Diffusion of interstitial Li in Ti2CN (I41/amd) (an ordered alloy) was studied in optB86b-vdW on r2SCAN geometries (remark: not checked against measurements), where its energy barrier for migration parallel to [100] equals 1.47 eV, its activation energy for migration in three dimensions equals 1.55 eV and its solution energy at the highest saddle point, relative to bulk Li equals 5.44 eV.

Within rev-vdW-DF2//r2SCAN+rVV10, EtSH adsorbed on fluorinated monoclinic ZrO2(001), with 7.5 bridging F per nm² (coverage 0.93 per nm², intact) (remark: not checked against measurements) is found to have an adsorption energy E_ads (negative = exothermic) of -0.99 eV.

Within r2SCAN with semicore states, a Ga atom (bonded to 5 O at 1.86 to 2.13 Å) (the lower in coupling of 2 such) in amorphous Ga-Zn oxide (Ga:Zn = 5:1) (defect-free, quenched sample 8) (remark: such values missed their lab check; a learned potential made the glass) is found to have a C_Q(⁷¹Ga) of -17.7 MHz.

Within r2SCAN+rVV10 on r2SCAN geometries, an excess Ni atom in BPSG with B:P:Si = 3:2:14 (charge +1, Fermi level at mid-gap, mean over cells' lowest sites) (remark: not checked against measurements; the glass is a bond-switching model) is found to have a solution energy relative to bulk Ni of 1.58 eV and a solution energy relative to a free Ni atom of -3.27 eV.

Within r2SCAN + Boltzmann transport, Nb5B6 (Cmmm) (with the a axis shorter than b) (remark: this method missed its lab check) is found to have a ρph along the a axis at 373 K of 15.0 μΩ-cm, a ρb(373 K), phonon-limited of 16.7 μΩ-cm, a ρph along the c axis at 373 K of 19.0 μΩ-cm and a direction-averaged phonon-limited resistivity at 373 K of 16.7 μΩ-cm.

Within harmonic transition-state theory on rev-vdW-DF2, the reaction SiH3N(CH3)2* → N(CH3)2* + SiH3* on Ni/Si-terminated NiSi(111) precovered with 1.7 CH2CHCH2 per nm² (1.16 nm² cell) (remark: this method missed its lab check on clean surfaces' barriers; an adsorbed state may be short-lived; may be too fast, as any rise to the separated fragments isn't counted) is found to have a log10(k1/s⁻¹), forward step, T = 200 °C of 11.2, a log10(k1/s⁻¹), forward step, T = 300 °C of 11.5 and a log10(k1/s⁻¹), forward step, T = 400 °C of 11.8.

the TS of the protolysis SiHCl3(g) + CH3SH(g) → SiHCl2SCH3(g) + HCl(g) (singlet path) was studied in ωB97X-D3(BJ), where its H···Cl separation in the nascent bond equals 1.77 angstrom and its Mayer bond order (MBO) of the H–Cl bond being formed equals 0.29.

The recoil ejection of SiF2 from the surface of bare α-quartz SiO2(0001) surface, its dangling bonds closed by Si–O–Si bridges, with HF added (4.9 per nm²) (kick along the outward normal to the group SiF2 as a whole, which has 2 Si-O bonds to the surface and whose Si lies 1.34 Å below the highest atom, 1.44 nm² cell at 0 K, one trajectory after a recoil of 17.77 eV) was studied in r2SCAN molecular dynamics (remark: may be off, as the trajectory didn't conserve energy well), where its rise in potential energy 214.95 fs into the simulation equals 13.65 eV, its rise in potential energy 267.45 fs into the simulation equals 13.22 eV and its rise in potential energy 325.45 fs into the simulation equals 11.89 eV.

Within r²SCAN, interstitial oxygen in amorphous indium gallium zinc oxide (In:Ga:Zn = 1:2:1) (at a site where it rests at charge 0 as a peroxide ion, with O bonded to In at 2.11 Å, In at 2.21 Å, and O bonded to Zn at 2.03 Å, Zn at 2.21 Å, In at 2.25 Å) (remark: a learned potential made the glass; not checked against measurements, and a related check on crystals missed; the RPA puts such levels lower in energy; one site in one model) is found to have a (0/2-) thermodynamic transition level below the conduction band edge of 0.67 eV.

Al on Y's site next to F on O's site in cubic Y2O3 (Ia-3) (charge 0, C1 symmetry) was studied in PBEsol at r2SCAN's lattice, where its mean Al–O distance (defect Al to 4 O neighbours) equals 1.868 angstrom and its mean F–Y distance (defect F to 2 Y neighbours) equals 2.272 angstrom.

Within DD-r2SCAN, Sb on N's site in wurtzite AlN (P63mc) (net spin 0 μB at charge +4 and 1 μB at charge +3, in a metastable form at charge +3) (remark: one charge is never the lowest (negative U); the spin is unsure; a lower electronic state was found; an unsure charge correction; such barriers missed their lab check, and real ones can be far lower) is found to have a classical hole-capture energy barrier from the crossing of the configuration-coordinate curves, initial charge +3 of 0.00 eV and a Marcus barrier for valence-band hole capture by the +3 charge state of 0.04 eV.

Within HSE06 on r2SCAN geometries, an O atom (bonded to 2 In and 1 Ga; 3.97 Å from the defect) at an O vacancy holding two H (charge 0; as two H on metals; the missing O was bonded to 3 Ga; nearest metals Ga at 2.0 Å, Ga at 2.1 Å, Ga at 2.5 Å, Ga at 3.4 Å and In at 3.5 Å) in amorphous In-Ga-O with In:Ga = 1:5 (remark: such values missed their lab check; a learned potential made the glass) is found to have a nuclear quadrupole coupling constant C_Q of ¹⁷O of 4.61 MHz.